Calculated properties

- HgIr2S4 (Fd-3m): r2SCAN + spin-orbit coupling spin splitting of the valence band 0.00 meV, valence-band spin-splitting strength αv 0.00 eV Å, spin-splitting energy ΔE (CB) 0.00 meV, conduction-band spin-splitting coefficient α 0.00 eV Å
- TlCdClF2 (P4mm): r2SCAN + spin-orbit coupling spin splitting of the valence band 0.00 meV, spin-splitting energy ΔE (CB) 0.00 meV, conduction-band spin-splitting coefficient α 0.06 eV Å
- BiGa2AlS6 (C2/c): r2SCAN + spin-orbit coupling spin splitting of the valence band 0.00 meV, valence-band spin-splitting strength αv 0.00 eV Å, spin-splitting energy ΔE (CB) 0.00 meV, conduction-band spin-splitting coefficient α 0.00 eV Å
- Cd3SeF4 (Cc): r2SCAN + spin-orbit coupling spin splitting of the valence band 24 meV, valence-band spin-splitting strength αv 0.21 eV Å, spin-splitting energy ΔE (CB) 0.00 meV
- Ca2SnTe3 (Immm): r2SCAN + spin-orbit coupling spin splitting of the valence band 0.00 meV, valence-band spin-splitting strength αv 0.00 eV Å, spin-splitting energy ΔE (CB) 0.00 meV, conduction-band spin-splitting coefficient α 0.00 eV Å
- queitite (Pb4Zn2Si3O11(SO4)): r2SCAN + spin-orbit coupling spin splitting of the valence band 0.00 meV, spin-splitting energy ΔE (CB) 43 meV, conduction-band spin-splitting coefficient α 0.36 eV Å
- Rb2TlCd2Br7 (I4/mmm): r2SCAN + spin-orbit coupling spin splitting of the valence band 0.00 meV, valence-band spin-splitting strength αv 0.00 eV Å, spin-splitting energy ΔE (CB) 0.00 meV, conduction-band spin-splitting coefficient α 0.00 eV Å
- Ba2ZrTiS6 (R-3m): r2SCAN + spin-orbit coupling spin splitting of the valence band 0.00 meV, valence-band spin-splitting strength αv 0.00 eV Å, spin-splitting energy ΔE (CB) 0.00 meV, conduction-band spin-splitting coefficient α 0.00 eV Å
- Li3LuBr6 (C2/c): r2SCAN + spin-orbit coupling spin splitting of the valence band 0.00 meV, valence-band spin-splitting strength αv 0.00 eV Å, spin-splitting energy ΔE (CB) 0.00 meV, conduction-band spin-splitting coefficient α 0.00 eV Å
- CsTl(SO4)2 (R-3): r2SCAN + spin-orbit coupling spin splitting of the valence band 0.00 meV, valence-band spin-splitting strength αv 0.00 eV Å, spin-splitting energy ΔE (CB) 0.00 meV, conduction-band spin-splitting coefficient α 0.00 eV Å
- Na2Al(CO3)(PO4) (P2_1/m): r2SCAN + spin-orbit coupling spin splitting of the valence band 0.00 meV, valence-band spin-splitting strength αv 0.00 eV Å, spin-splitting energy ΔE (CB) 0.00 meV, conduction-band spin-splitting coefficient α 0.00 eV Å
- AuSCl (P-1): r2SCAN + spin-orbit coupling spin splitting of the valence band 0.00 meV, valence-band spin-splitting strength αv 0.00 eV Å, spin-splitting energy ΔE (CB) 0.00 meV, conduction-band spin-splitting coefficient α 0.00 eV Å
- Hf3Pt4Bi2Sb2 (I-42m): r2SCAN + spin-orbit coupling spin splitting of the valence band 6 meV, valence-band spin-splitting strength αv 0.32 eV Å, spin-splitting energy ΔE (CB) 6 meV, conduction-band spin-splitting coefficient α 0.29 eV Å
- N3H13S2O8 (C2/c): r2SCAN + spin-orbit coupling spin splitting of the valence band 0.00 meV, valence-band spin-splitting strength αv 0.00 eV Å, spin-splitting energy ΔE (CB) 0.00 meV, conduction-band spin-splitting coefficient α 0.00 eV Å
- Sr3Bi2Te2S4 (R-3m): r2SCAN + spin-orbit coupling spin splitting of the valence band 0.00 meV, valence-band spin-splitting strength αv 0.00 eV Å, spin-splitting energy ΔE (CB) 0.00 meV, conduction-band spin-splitting coefficient α 0.00 eV Å
- C12H10Cl2HgN2 (P-1): r2SCAN + spin-orbit coupling spin splitting of the valence band 0.00 meV, valence-band spin-splitting strength αv 0.00 eV Å, spin-splitting energy ΔE (CB) 0.00 meV, conduction-band spin-splitting coefficient α 0.00 eV Å
- MoS2 (P-6m2): r2SCAN + spin-orbit coupling spin splitting of the valence band 0.00 meV, spin-splitting energy ΔE (CB) 3 meV
- Ca3Cu2Br8 (C2/m): r2SCAN + spin-orbit coupling spin splitting of the valence band 0.00 meV, valence-band spin-splitting strength αv 0.00 eV Å, spin-splitting energy ΔE (CB) 0.00 meV, conduction-band spin-splitting coefficient α 0.00 eV Å
- Fr3Hg2Cl2F5 (I4/mmm): r2SCAN + spin-orbit coupling spin splitting of the valence band 0.00 meV, valence-band spin-splitting strength αv 0.00 eV Å, spin-splitting energy ΔE (CB) 0.00 meV, conduction-band spin-splitting coefficient α 0.00 eV Å
- K2V8O21 (C2/m): r2SCAN + spin-orbit coupling spin splitting of the valence band 0.00 meV, valence-band spin-splitting strength αv 0.00 eV Å, spin-splitting energy ΔE (CB) 0.00 meV, conduction-band spin-splitting coefficient α 0.00 eV Å
- Ca3CdCl8 (R-3m): r2SCAN + spin-orbit coupling spin splitting of the valence band 0.00 meV, valence-band spin-splitting strength αv 0.00 eV Å, spin-splitting energy ΔE (CB) 0.00 meV, conduction-band spin-splitting coefficient α 0.00 eV Å
- Ba2CaPbF8 (I4/mmm): r2SCAN + spin-orbit coupling spin splitting of the valence band 0.00 meV, valence-band spin-splitting strength αv 0.00 eV Å, spin-splitting energy ΔE (CB) 0.00 meV, conduction-band spin-splitting coefficient α 0.00 eV Å
- Ba3YAs3 (P21/c): r2SCAN + spin-orbit coupling spin splitting of the valence band 0.00 meV, valence-band spin-splitting strength αv 0.00 eV Å, spin-splitting energy ΔE (CB) 0.00 meV, conduction-band spin-splitting coefficient α 0.00 eV Å
- TlCaLaBr6 (P-31c): r2SCAN + spin-orbit coupling spin splitting of the valence band 0.00 meV, valence-band spin-splitting strength αv 0.00 eV Å, spin-splitting energy ΔE (CB) 0.00 meV, conduction-band spin-splitting coefficient α 0.00 eV Å